DFT results

DFT (PBEsol) predicts that an In_Zn center in ZnAg₂F₅ (Cc) (1 in 4) has an energy of substitution of -2.0 eV. MACE-MPA-0 (machine-learned potential) predicts that HfZrIr2W2 (Imm2) has an average volume per atom of 18 Å^3/atom.